Simulation summary

RbNdW2O8 (space group C2/c) (at 300 K) was studied in DFT-r2SCAN, where its lattice thermal conductivity within one 100 nm grain (a) equals 2.2 W/(m K), its lattice thermal conductivity within one 100 nm grain (b) equals 1.8 W/(m K) and its lattice thermal conductivity within one 100 nm grain (c) equals 2.7 W/(m K). Within DFT-r2SCAN, MoZnN₂ (space group P6₃/mmc, hexagonal) (at T = 300 K) is found to have a lattice thermal conductivity within one 100 nm grain (a) of 16 W/(m K), a lattice thermal conductivity within one 100 nm grain (b) of 16 W/(m K) and a lattice thermal conductivity within one 100 nm grain (c) of 4.2 W/(m K). KPO2NH (space group R-3) (at 300 K) was studied in DFT-r2SCAN, where its lattice thermal conductivity within one 100 nm grain (a) equals 0.76 W/(m K), its lattice thermal conductivity within one 100 nm grain (b) equals 0.76 W/(m K) and its lattice thermal conductivity within one 100 nm grain (c) equals 0.94 W/(m K). Within DFT-r2SCAN, orthorhombic GaAgS₂ (at T = 300 K) is found to have a lattice thermal conductivity within one 100 nm grain (a) of 0.66 W/(m K), a lattice thermal conductivity within one 100 nm grain (b) of 0.68 W/(m K) and a lattice thermal conductivity within one 100 nm grain (c) of 0.75 W/(m K). Within DFT-r2SCAN, PdMgF₆ (space group R3̄, rhombohedral) (at T = 600 K) is found to have a lattice thermal conductivity within one 100 nm grain (a) of 3.6 W/(m K), a lattice thermal conductivity within one 100 nm grain (b) of 3.6 W/(m K) and a lattice thermal conductivity within one 100 nm grain (c) of 4.9 W/(m K). Within DFT-r2SCAN, AlSO₄F (space group C2/c, monoclinic) (at T = 600 K) is found to have a lattice thermal conductivity within one 100 nm grain (a) of 3.2 W/(m K), a lattice thermal conductivity within one 100 nm grain (b) of 3.0 W/(m K) and a lattice thermal conductivity within one 100 nm grain (c) of 3.7 W/(m K). Within DFT-r2SCAN, RhGaMgO₄ (space group Imma, orthorhombic) (at T = 300 K) is found to have a lattice thermal conductivity within one 100 nm grain (a) of 20 W/(m K), a lattice thermal conductivity within one 100 nm grain (b) of 24 W/(m K) and a lattice thermal conductivity within one 100 nm grain (c) of 15 W/(m K). Within r²SCAN+rVV10, ScBiTe₃ (space group R3m, rhombohedral) (at T = 300 K) is found to have a lattice thermal conductivity within one 100 nm grain (a) of 2.1 W/(m K), a lattice thermal conductivity within one 100 nm grain (b) of 2.1 W/(m K) and a lattice thermal conductivity within one 100 nm grain (c) of 0.40 W/(m K).